Calculated properties

| crystal | system | method | remark | net areal density of Ru atoms added per cycle at 100 °C [atoms/nm²] | net areal density of Ru atoms added per cycle at 200 °C [atoms/nm²] | net areal density of Ru atoms added per cycle at 300 °C [atoms/nm²] |
|---|---|---|---|---|---|---|
| thermal ALD cycle RuCp2/purge/H₂O/purge for Ru growth on Ru(0001) | doses: 10 Pa for 2 s then 100 Pa for 10 s, with 5 s purges | a mean-field microkinetic model on rev-vdW-DF2 (worse than guessing on published processes) | this model missed its lab check; the model has no sink for the precursor's carbon, so any that stays limits growth; no growth of Ru, with solid C favoured; that may be false, as this functional puts deposition too far uphill | 0.00 | 0.00 | 0.00 |